cubic InPd$_{2}$Mn (Fm$\bar{3}$m), P = 2.5 GPa | PBEsol | net magnetic moment: 1.03 μB per atom
trigonal Zn$_{7}$BeS$_{5}$Se$_{3}$ (P3m1) | DSH | computed smallest direct gap: 3.369 eV
rhombohedral Mo$_{2}$Ti$_{3}$ (R$\bar{3}$m), ε$_{biax}$ = +2% in the (0001) plane | HISS (remark: without LO-TO splitting) | highest zone-center phonon frequency: 282 cm⁻¹
tetragonal ZnRh$_{5}$ (P4/mmm), ε$_{biax}$ = +1.6% in the (001) plane | rVV10 | volume: 14.6 Å³ per atom